## wurtzite AlN [P63mc], Mg on Al's site next to Ti on Al's site, charge -1, spin 1/2, about Cs symmetry, nucleus: Mg with 4 N at 2.01 to 2.07 Å, part of the defect, 3.0 Å from the atom with the most spin
r²SCAN on HSE06 geometries results
²⁵Mg nuclear quadrupole coupling constant: 6.31 MHz
site spin magnetisation (Voronoi-cell integration): 0.003 electrons

## Cu substituting for Co at the coincidence interface of Si-terminated CoSi2(111) with N-terminated wurtzite AlN(000-1), 1.10 nm² of interface per solute atom, surface cell ratio 9:13, relative rotation 13.9°, residual AlN strain 0.7% / 0.7%
RPBE results
remark: the same calculation in r2SCAN missed its lab check; an idealized interface, with no sites tried inside the AlN; the conductor would break within itself first
Rice-Wang ΔW_sep per solute, solute retained on the cleaved CoSi₂ surface (< 0 embrittling): 0.18 eV

## In-site vacancy near the interface of HfO₂ atop In-terminated InAs(001), 1.0 Å in from the HfO₂-covered, cation-terminated bottom (001) surface of InAs, interface 2, site coordinated to 2 As and 2 O
HISS results
remark: one site in one model; the defect moves or rebonds away from this site; the same calculation in HSE06 missed its lab check
energy of the +3/+1 transition level relative to the valence-band edge of InAs: 0.50 eV

## rutile TiO₂, substitutional Fe on the Ti site (Fe_Ti), μ_tot(q = +2) = 4 μB, μ_tot(q = +1) = 3 μB
DD-r²SCAN results
remark: one charge is never the lowest (negative U); the spin is unsure; depends on the cell's size; the host also self-traps holes; such values missed their lab check
vertical excitation energy from the VBM to the defect level, initial charge state +2: 1.45 eV

## Si, Co–Ga defect pair (Coᵢ–Ga_Si), charge state 0, S = 1, approximately C_3v symmetry
PBEsol on HSE06 geometries results
total net spin on cobalt atoms: 1.31 electrons
total net spin on gallium atoms: 0.10 electrons
total net spin on silicon atoms: 0.59 electrons

## reaction RhCl(CO)2* → RhCl(CO)* + CO* on Si-terminated MnP-type RhSi(011) (axes b < a < c) precovered with 20.2 Rh per nm², periodic surface cell of 1.58 square nanometres
rev-vdW-DF2 results
remark: this method missed its lab check on clean surfaces' barriers; the surface itself rearranges
transition-state level on the energy profile, with the gas-phase reactant as zero: -4.67 eV

## indium gallium oxide (amorphous, 1 In per 2 Ga), In atom (bonded to 5 O; 3.00 Å from the defect) at an O vacancy (charge +2; the missing O was bonded to 2 In and 1 Ga; nearest metals Ga at 2.0 Å, In at 2.1 Å, In at 2.5 Å, In at 3.0 Å and In at 3.2 Å)
r2SCAN meta-GGA results
remark: not checked against measurements; a learned potential made the glass; without the cell's charged background, about 0.2 eV higher per unit of positive charge; with the core hole its sign may differ
initial-state chemical shift of the In 1s binding energy from its mean in the defect-free film: 0.05 eV
initial-state chemical shift of the In 1s XPS binding energy from the same atom's defect-free value: 0.17 eV

## α-cristobalite SiO2(101) with 4.9 single silanols per nm², band of the antisymmetric C-H stretch of CH3 bonded to two Al (the higher in wavenumber of 2 such; one mode per cell) at the reacting site after the step O-SiMe3* + Al2Me6 → O-Al2Me5* + SiMe4 (earlier: SiMe3(NMe2) binds at O-H and loses NMe2 as HNMe2), 1.6 nm² cell
DFT (PBEsol) results
remark: not checked against measurements; the product may have lower forms; rough, from few k-points
IIR per cell (in-plane, x + y): 0.3 km/mol